DFT results

Compound, Case, Theory, Remark, Minimum recoil energy for ejection [eV], Ratio of threshold recoil energy to frozen-atom removal energy
Cl/Si(100) at a coverage of 8.5 nm⁻² (substrate initially bare with p(2×2) buckled dimers), "recoil ejection of SiCl3 from the surface, center-of-mass impulse on SiCl₃ along the outward normal, with its Si atom 1.35 Å below the highest atom and 1 Si-Si bond to the substrate, cell area 1.18 nm², T = 0 K", r2SCAN molecular dynamics, "this method missed its lab check on differences between elements' cohesive energies; may be off, as the trajectory didn't conserve energy well; the threshold for a recoil of one of its atoms alone could be quite different", 3.29, 1.26